Simulation summary

compound	space group	case	method	result
tantalum telluride (Ta2Te3)	P21/m, monoclinic	-	HSE06+D3(BJ)	density of electronic states g(E) within roughly 0.2 eV on either side of the Fermi level 0.277 states/eV per atom
zirconium titanium selenide (ZrTiSe4)	P2/m, monoclinic	substitutional Mo impurity at the Zr site, substituted fraction x = 1/4	rVV10	density of electronic states g(E) within roughly 0.4 eV on either side of the Fermi level 0.346 states/eV per atom; spin polarisation of the electronic states near the Fermi level 23.94 %; net spin magnetization integrated over the cell 2.296 μ_B; largest atomic spin magnetic moment 1.411 μ_B
MnN4H8Cl2	C2/m	neutral Cl vacancy, 45-atom cell	HSE	theoretical widest DOS gap near the Fermi level EF 2.859 eV; theoretical E_gap (HOMO-LUMO) 0.939 eV; net spin magnetization integrated over the cell 14 μ_B; largest atomic spin magnetic moment 4.509 μ_B
CuAl5 intermetallic	P4/mmm, tetragonal	substitutional Ga impurity at the Al site (site 1 of 3), substituted fraction x = 1/20	r²SCAN	unit cell dimension a 2.790 angstrom; cell length c 11.64 angstrom; avg. dopant–NN distance (12 neighbors) 2.841 angstrom; relative change in mean atomic volume 0.110 %